crystal & space group & system & theory & volume [Å³/atom] \\
\hline
rhombohedral GaZn$_{3}$Y$_{3}$La & R3m, #160 & R3m order with 50% unlike pairs & r2SCAN & 23.7 \\
BaSrTi2O6 & P4mm & -0.8% biaxial strain in the (001) plane & PET-MAD-S 1.6 (machine-learned potential) & 12.3 \\